DFT results

Formula & Space group & System & Theory & Calculated band gap [eV] \\
\hline
LaPS & Pnma & - & HSE06 & 0.76 \\
NaBaP & P4/nmm & - & HSE06 & 1.06 \\
In2CsAsS2 & P-4m2 & - & HSE06 & 1.64 \\
Sn3BaI8 & R-3m & - & HSE06 & 2.36 \\
SnBaP & P4/nmm & - & r2SCAN & 0.00 \\
hexagonal GeSb2Te4 & R-3m & start: r²SCAN & GW (G0W0 from r²SCAN) & 0.55 \\
BaAu2Bi2 & Cmmm & - & PBE & 0.00 \\
Li7Cr2O6F3 & C2/m & - & r²SCAN+U & 0.99 \\
ThNI & P4/nmm & - & HSE06 & 3.72 \\
MnNbGe & Pnma & - & r2SCAN & 0.00 \\
Cs4ZnGe3Cl12 & R3m & start: r²SCAN & GW (G0W0 from r²SCAN) & 3.63 \\
KBH4 & P63mc & - & HSE06 & 7.37 \\
Pd4Eu3La & Im-3m & - & r2SCAN & 0.00 \\
Bi2LaO4I & P4/mmm & - & HSE06 & 1.99 \\
KRbS & Pnma & - & HSE06 & 3.41 \\
MgLuF5 & C2/c & - & HSE06 & 9.38 \\